Calculations on intermetallic Ba$_{2}$Al$_{3}$ (P$\bar{1}$) with DFT (r2SCAN) yield a density of electronic states g(E) within roughly 0.4 eV on either side of the Fermi level of 0.553 states/eV per atom.
Calculations on intermetallic Nb$_{6}$MoRu (I4/mmm) with optB88-vdW yield a density of electronic states g(E) within roughly 0.4 eV on either side of the Fermi level of 0.742 states/eV per atom.
Calculations on As substituting for Si (As$_\text{Si}$) (site 1 of 3) in niobium titanium silicide (NbTi$_{5}$Si$_{6}$) (Immm) (on 1 of 12 sublattice sites) with hybrid DFT (HSE06) yield a density of electronic states g(E) within roughly 0.4 eV on either side of the Fermi level of 0.398 states/eV per atom.
Calculations on Mo substituting for Ta (Mo$_\text{Ta}$) (site 3 of 3) in vanadium tantalum niobium carbide (VTa$_{3}$NbC$_{5}$) (R3m) (11.1% Mo-doped) with DFT-PBEsol yield a density of electronic states g(E) within roughly 0.4 eV on either side of the Fermi level of 0.400 states/eV per atom.
Calculations on W substituting for Zr (W$_\text{Zr}$) (site 1 of 2) in zirconium cobalt boride (ZrCo$_{3}$B$_{2}$) (R$\bar{3}$m) (on 1 of 6 sublattice sites) with DFT (r2SCAN) yield a density of electronic states g(E) within roughly 0.4 eV on either side of the Fermi level of 0.476 states/eV per atom.
With optB86b-vdW, we obtain for W substituting for Nb (W$_\text{Nb}$) in intermetallic NbAu$_{2}$ (P6/mmm) (on 1 of 9 sublattice sites) a density of electronic states g(E) within roughly 0.4 eV on either side of the Fermi level of 0.465 states/eV per atom.
Calculations on Ag substituting for Ru (Ag$_\text{Ru}$) in intermetallic Ta$_{5}$Ru (P4/mmm) (on 1 of 4 sublattice sites) with hybrid DFT (HSE06) yield a density of electronic states g(E) within roughly 0.4 eV on either side of the Fermi level of 0.675 states/eV per atom.
Calculations on a neutral Ta vacancy (site 2 of 3) in Ta5Ru6Pt (C2/m) (24-atom cell) with DFT (r2SCAN) yield a density of electronic states g(E) within roughly 0.4 eV on either side of the Fermi level of 0.583 states/eV per atom.
Calculations on Ga$_{4}$Al$_{2}$N$_{3}$AsP$_{2}$ (R3) with DFT (r2SCAN) yield a density of electronic states g(E) within roughly 0.4 eV on either side of the Fermi level of 0.066 states/eV per atom and a ΔE$_{mix}$ vs. R3 Ga$_{4}$Al$_{2}$N$_{3}$P$_{3}$ and R3 Ga$_{4}$Al$_{2}$N$_{3}$As$_{3}$ of 2.197 meV/atom.
Calculations on a neutral missing Zr atom (v$_\text{Zr}$) in C15 ZrMo$_{2}$ (24 atoms per supercell) with hybrid DFT (HSE06) yield a density of electronic states g(E) within roughly 0.4 eV on either side of the Fermi level of 0.619 states/eV per atom.
Calculations on a neutral missing Ru atom (v$_\text{Ru}$) (site 2 of 2) in intermetallic Ru$_{2}$CoNiAl$_{4}$ (P4/mmm) (32 atoms per supercell) with DFT (LDA) (remark: doubtful: the average over energy may be far from the value at the Fermi level itself, and can even change the other way) yield a density of electronic states g(E) within roughly 0.4 eV on either side of the Fermi level of 0.339 states/eV per atom.
With DFT (r2SCAN), we obtain for O substituting for N (O$_\text{N}$) (site 5 of 6) in hafnium zirconium tantalum nitride (Hf$_{3}$Zr$_{2}$TaN$_{6}$) (P3m1) (on 1 of 24 sublattice sites) a density of electronic states g(E) within roughly 0.4 eV on either side of the Fermi level of 0.275 states/eV per atom.
Calculations on ordered Ta$_{0.4375}$Nb$_{0.5625}$ (Pm$\bar{3}$m) with DFT-PBEsol yield a density of electronic states g(E) within roughly 0.4 eV on either side of the Fermi level of 1.373 states/eV per atom.
With hybrid DFT (HSE06), we obtain for Na substituting for Ca (next to 6 Ga and 2 Ni) in Ca3NiGa3 (P-1) (1 in 12) a density of electronic states g(E) within roughly 0.4 eV on either side of the Fermi level of 0.455 states/eV per atom.
Calculations on Al substituting for Fe (next to 2 Fe and 10 Pt) in Fe3Pt5 (P2/m) (1 in 12) with DFT (r2SCAN) yield a density of electronic states g(E) within roughly 0.4 eV on either side of the Fermi level of 0.598 states/eV per atom, a degree of spin polarisation around E$_{F}$ of 1.56 %, a total magnetization of the cell of 4.168 μB and a largest on-site spin moment of 3.501 μB.
Calculations on a neutral Zr interstitial in YZrP2 (R-3m) (28-atom cell) with DFT-PBEsol yield a density of electronic states g(E) within roughly 0.4 eV on either side of the Fermi level of 0.387 states/eV per atom.